DFT results

amorphous HfO2 with 6.7 OH per 100 Å² of surface, tetrakis(dimethylamido)hafnium adsorbed on a full inhibitor layer of chlorotrimethylsilane (bound by SiMe3Cl + H* → SiC3H9* + HCl; 2.5 per nm²), less one molecule per cell,, 1.19 nm² surface unit cell
functional: r2SCAN+rVV10
remark: not checked against measurements; one patch of a glass that a learned potential made
E_ads of the molecule (negative = bound): -1.07 eV

cleavage of the Si–O bond by H3PO4 in water for the Si(OSiH3)(OH)2-OH cluster model of SiO2, with 3 extra explicit water molecules and 1 M etchant, via an associative route
functional: ωB97M-V/C-PCM//B3LYP-D4
remark: this method missed its lab check
Gibbs energy of activation at 25 °C taken as the largest increase from the reactants or any preceding minimum: 49.6 kJ/mol
log10 of the reaction rate per bond in 1/s from the Eyring equation at 25 °C with 1 M etchant: 4.1

diamond cubic elemental silicon (Fd-3m, No. 227), substitutional As dopant complexed with the vacancy (As_Si–v_Si), charge 0, spin 1/2, about Cs symmetry, nucleus: Si with 4 Si at 2.34 to 2.38 Å, 5.91 Å from the atom with the most spin, mean of 2 alike
functional: HSE06
remark: the isotropic part lacks core polarization
isotropic ²⁹Si hyperfine parameter A_iso: -17.2 MHz
anisotropic ²⁹Si hyperfine constant b (A∥ = a + 2b): -3.22 MHz

reaction Ir(acac)(CO)2(g) + 3 HCOOH(g) → Ir(s) + 10 CO(g) + 13/2 H2(g), acac: acetylacetonate
functional: ωB97M-V with measured sublimation enthalpies
remark: this method missed its lab check
reaction enthalpy at 298 K: 7.50 eV

Hf in place of one Al atom 5.8 Å below the Al-terminated RuAl(100) surface
functional: rev-vdW-DF2
remark: this method missed its lab check on pure metals
substitution energy E_sub (Hf on the Al site, elemental solid reference states): -0.45 eV

normal spinel magnesium aluminium oxide, substitutional C impurity at the O site (C_O)
functional: HSE06
remark: this charge state isn't settled
minimum C–Al interatomic distance in charge state 0: 2.02 Å
off-centre displacement of the C atom at charge 0: 0.09 Å
minimum C–Al interatomic distance in charge state -1: 1.94 Å
off-centre displacement of the C atom at charge -1: 0.05 Å
minimum C–Al interatomic distance in charge state -2: 1.89 Å
off-centre displacement of the C atom at charge -2: 0.09 Å

low-density a-InGaZnO4 model with ρ = 5.24 g·cm⁻³, Zn atom (with a share of the trapped electrons; neighbours O at 1.94 and 2.07 Å; nearest metal Ga at 2.51 Å; 1.57 Å from the defect) at an O vacancy (charge 0; the missing O was bonded to 1 In, 1 Ga and 1 Zn; nearest metals Zn at 1.6 Å, Ga at 1.8 Å, In at 2.5 Å, Zn at 2.6 Å and In at 3.1 Å)
functional: HSE06 ΔSCF on r2SCAN geometries
remark: not checked against measurements; a learned potential made the glass
core-electron binding energy shift ΔCEBE of Zn 2p from the Zn mean in the defect-free film: 0.33 eV

gas-phase reaction NiBr2 → NiBr + Br
functional: CCSD(T)//PBE0-D3(BJ)
remark: the program warned about an electronic state
bond dissociation enthalpy at 298 K: 296.3 kJ/mol

reaction Ti(N(CH3)2)3Cp(NH)* + H* → Ti(N(CH3)2)2Cp(NH)* + HN(CH3)2* on N/Ti-terminated TiN(100)
functional: harmonic transition-state theory on r2SCAN+rVV10//rev-vdW-DF2
remark: the same calculation in rev-vdW-DF2 missed its lab check on barriers; a lower path, on which other bonds change too, may exist
log10 of the forward rate coefficient in s⁻¹ per surface site at 200 °C, for unit coverages of the reactants: 4.1
log10 of the forward rate coefficient in s⁻¹ per surface site at 300 °C, for unit coverages of the reactants: 5.6
log10 of the forward rate coefficient in s⁻¹ per surface site at 400 °C, for unit coverages of the reactants: 6.6
log10 of the reverse rate constant in s⁻¹ at 300 °C, per site at unit coverages: -10.7

RuCpEt(CO)2 adsorbed on amorphous SiO2 with 4.1 OH per nm², molecular adsorbate, areal density 0.69 nm⁻²
functional: r2SCAN+rVV10
remark: one small patch, and a learned potential made the glass; the surface is metastable, as it has a lower form
shortest O-H···O hydrogen bond length, from surface H to acceptor O: 1.80 Å
maximum change in Ru–C bond length upon adsorption: -0.030 Å
maximum change in C–O bond length upon adsorption: 0.013 Å

SnF(NH2)3(g) dissociating to SnF(NH2)2(g) and NH2(g)
functional: r2SCAN-D4//ωB97X-D3(BJ)
remark: not checked against measurements
bond dissociation energy at 0 K: 2.77 eV

amorphous Al2O3 with 7.2 F per nm², reaction AlI* + F* + SiI4(g) → AlI2* + SiFI3(g) at a top Al atom (originally bonded to 2 O and 2 F), 1.11 nm² cell
functional: ωB97M-V//r2SCAN+rVV10
remark: not checked against measurements; a state may be metastable; one patch of a glass that a learned potential made; the surface is metastable, as it has a lower form
reaction energy ΔE for taking up the ligand: -0.11 eV

gaseous SeH(SH)⁻, doublet, anion of: hydrido(sulfanyl)selenium
functional: ωB97X-D3(BJ)
zero-point energy E_ZP: 0.398 eV

hafnium(IV) silicate (I4_1/amd, No. 141), missing O atom (v_O), charge 0, atom: Si with 3 O at 1.68 Å, 1.4 Å from the defect
functional: r2SCAN
remark: the vacancy's electrons may be shared out unevenly
QTAIM atomic charge of Si in the ground state: 1.89 e
change in Si Bader charge relative to the perfect crystal: -1.30 e

β-Si3N4(0001) surface terminated with 6.0 NH2 and 6.0 NH per nm², band of the rock of CH3 bonded to N (the 4th highest in wavenumber of 4 such; one mode per cell) at the reacting site after the step N-H* + SiMe3(NMe2) → N-SiMe2(NMe2)* + CH4, 1.5 nm² supercell
functional: rev-vdW-DF2
remark: such values missed their lab check in r2SCAN+rVV10; the product may have lower forms
harmonic frequency: 1046 1/cm

non-crystalline In–Ga–Zn oxide with [In]:[Ga]:[Zn] = 2:3:1, Ga atom (bonded to 5 O; to 4 O without the defect; 3.64 Å from the defect) at an O vacancy holding one H (charge +1; as H on metal; the missing O was bonded to 1 In, 2 Ga and 1 Zn; nearest metals Ga at 2.0 Å, Ga at 2.2 Å, Zn at 2.2 Å, In at 2.6 Å and Ga at 2.9 Å)
functional: HSE06 on r2SCAN geometries
remark: such values missed their lab check; a learned potential made the glass; includes a lasting rearrangement of the glass
⁷¹Ga NMR quadrupolar coupling parameter C_Q: 18.4 MHz

electron-attachment-induced cleavage of vapor-phase YHCl2 into neutral YHCl and the atomic chlorine anion
functional: r2SCAN-D4//ωB97X-D3(BJ)
remark: not checked against measurements
0 K thermochemical threshold energy: 1.78 eV

wurtzite Al0.67Sc0.33N:Zn (6.25% of cation sites) with compensating N vacancies (2.08% of N sites), σ = 0, Al29Sc16Zn3N47 SQS (one configuration), homogeneous P reversal, wurtzite → h-BN-like → inverted wurtzite
functional: PBEsol
remark: the same calculation in r2SCAN+rVV10 missed its lab check; real films switch at far lower fields
intrinsic switching field from the maximum slope of the energy path, forward: 9.2 MV/cm
E_c,int from the path's maximum slope, backward direction: 7.8 MV/cm

aqueous species VCl(H2O)5⁺, octahedral, S = 3/2
functional: B3LYP-D4/C-PCM with no outer waters
largest harmonic wavenumber: 3828 1/cm

SiHF* → SiF* + H* on Mo(321)
functional: rev-vdW-DF2
remark: not checked against measurements
ΔE of reaction with adsorbates at infinite separation: -0.48 eV

the aqueous cleavage of the Si-O bond of Si(OSiH3)F2-OSiH3 (a cluster model of SiO2) by HF with H3PO4, 3 further explicit waters, etchant at 1 mol/L, its parts already together, associative path
functional: LC-ωPBE-D3(BJ)/SMD//B3LYP-D4
remark: this method missed its lab check
Gibbs energy of activation at 25 °C taken as the largest increase from the reactants or any preceding minimum: 57.3 kJ/mol
log₁₀(k_TST/s⁻¹) per bond (25 °C, [preassociated etchant] = 1 M): 2.8

pristine Ru(0001), surface Ru atom (bonded to H and 9 Ru; level with the adsorbate-free surface's top heavy atom; one of 4 alike) beside reacted SiH4 (split into SiH (on Ru) and 3 × H (on Ru)), surface coverage 0.99 nm⁻²
functional: PBEsol ΔSCF on r2SCAN+rVV10 geometries
remark: its lab check passed, but had no case like this; other products may be lower
Ru 3d5/2 XPS peak position on a Fermi-referenced binding-energy scale calibrated with one measured line: 279.71 eV
Ru 3d5/2 binding energy shift relative to the substrate peak: -0.29 eV

gaseous MoF, name: molybdenum monofluoride
functional: ωB97M-V without VV10//ωB97X-D3(BJ)
remark: not checked against measurements
electronic contribution to the mean static polarizability: 8.70 Å^3

gas-phase reaction GaPh3 → GaPh2 + Ph
functional: ωB97M-V//PBE0-D3(BJ)
remark: not checked against measurements
bond dissociation enthalpy at 298 K: 373.1 kJ/mol
free energy change ΔG for the reaction at 298 K, 1 bar: 311 kJ/mol
free energy change ΔG for the reaction at 500 K, 1 bar: 267 kJ/mol
free energy change ΔG for the reaction at 700 K, 1 bar: 223 kJ/mol